First-principles data

Within hybrid DFT (HSE06), the (100) surface of rutile TiO2 (P42/mnm) (11.6 Å film) is found to have an electron affinity of 5.1 eV. As measured, TiO2 (rutile, P42/mnm) has an electron affinity of 3.9 eV (approximate).